Within r2SCAN+rVV10, VSCl (F-43m, no. 216) is found to have a crystal density of 3.43 g/cm^3, an E_compound − E_competing phases of 19 meV atom⁻¹ and an atomisation energy per atom of 4.54 eV/atom. Ni2FeCr (P-1, no. 2) was studied in DFT-r2SCAN, where its calculated electronic band gap equals 0.00 eV. Within DFT-r2SCAN, CaBe(CO3)2 (P-421m) is found to have a crystal density of 2.12 g/cm^3, an E_compound − E_competing phases of 83 meV atom⁻¹ and an atomisation energy per atom of 5.96 eV/atom. V2In4Fe8CaO24 (P-3m1, no. 164) was studied in r2SCANh, where its net spin moment equals 0.00 μB per atom. Within DFT-r2SCAN, the (100) face of RuNdSi2 (P2_1/m, no. 11) is found to have an E_vac − EF of 2.95 eV. Within DFT-r2SCAN, Co2O5As (C2/c, no. 15) is found to have a formation energy of -1.26 eV/atom. SiTe (silicon monotelluride) (Cmc2_1, no. 36) was studied in r2SCAN+rVV10, where its net spin moment equals 0.00 μB per atom. Within DFT-r2SCAN, Mn2TiGeC (Cmcm, no. 63) is found to have a net spin moment of 1.08 μB per atom. Within DFT-r2SCAN, CuKTe (P6_3/mmc, no. 194) is found to have a formation energy of -0.71 eV/atom. Within DFT-HSE06, BiFeO4 (I41md) is found to have a maximum local moment m_max of 4.04 μB, a saturation magnetization of 0.00 T and a lowest energy among non-FM spin configurations, referenced to FM of -90 meV per magnetic atom. RuCrBaH6 (Cc, no. 9) was studied in r2SCANh, where its formation energy equals -0.39 eV/atom. Ru3MnSi6 (P-4c2, no. 116) was studied in DFT-r2SCAN, where its shear modulus of elasticity equals 116 GPa and its modulus of elasticity equals 289 GPa.